Simulation summary

SevenNet-l3i5 (machine-learned potential) run on AlB2-type yttrium diboride, Rh_Y center, 1 in every 8 substituted finished: substitution energy = 1.51 eV
rev-vdW-DF2 run on trigonal Zr₆RuTe₂ (zirconium ruthenium telluride) in No. 157, Cl_Te center, 1 in every 6 substituted (remark: doubtful: it includes the strain energy of another functional's geometry) finished: substitution energy = 1.09 eV
DFT-PBEsol run on monoclinic Cd₃SbClI₂ in No. 6, Br_I center (2-fold site), 1 in every 8 substituted finished: substitution energy = -0.28 eV
DFT-HSE06 run on A15 Nb₃Ir, Pb_Nb center, 1 in every 24 substituted finished: substitution energy = 1.88 eV
SevenNet-l3i5 (machine-learned potential) run on orthorhombic Y₄Sc₃InN₈ (yttrium scandium indium nitride) in No. 44, Hf_Y center (site 4 of 4), 1 in every 8 substituted finished: substitution energy = -0.73 eV
PET-OMat-S (machine-learned potential) run on hexagonal Nb-Ni-Sn compound NbNiSn in No. 194, Sb_Sn center, 1 in every 12 substituted finished: substitution energy = 0.11 eV
DFT-PBEsol run on NaLi2InF6 in R3, Pb substituting for Li (site 1 of 2), 1 in 8 finished: substitution energy = 4.68 eV
LAK run on orthorhombic magnesium orthovanadate (Mg₃V₂O₈) in No. 64, P_O center (site 1 of 3), 1 in every 16 substituted (remark: doubtful: it includes the strain energy of another functional's geometry) finished: substitution energy = 7.59 eV